When CaZr2H7 [I4mm] is calculated with DFT (r2SCAN), the permittivity at 633 nm (ε1) is 1.7 and the permittivity at 633 nm (ε2) is 9.2.
When PTiW [P-62m] is calculated with DFT (r2SCAN), the permittivity at 633 nm (ε1) is 20 and the permittivity at 633 nm (ε2) is 32.
When Al₅La₂Pd₃ [Ibam] is calculated with DFT (r2SCAN), the permittivity at 633 nm (ε1) is -2.3 and the permittivity at 633 nm (ε2) is 14.
We ran DFT (r2SCAN) on AuNi₂Sc [P4/mmm] and found that its permittivity at 633 nm (ε1) is -6.4 and its permittivity at 633 nm (ε2) is 34.
When TiZn₁₃ [C2/m] is calculated with DFT (r2SCAN), the permittivity at 633 nm (ε1) is -8.8 and the permittivity at 633 nm (ε2) is 29.
When CaNi [Cmcm] is calculated with DFT (r2SCAN), the permittivity at 633 nm (ε1) is -3.1 and the permittivity at 633 nm (ε2) is 17.
When In₃Nb₁₂Ta [Pmmm] is calculated with DFT (r2SCAN), the permittivity at 633 nm (ε1) is -4.9 and the permittivity at 633 nm (ε2) is 26.
We ran DFT (r2SCAN) on InMgPd [I4mm] and found that its permittivity at 633 nm (ε1) is -6.1 and its permittivity at 633 nm (ε2) is 18.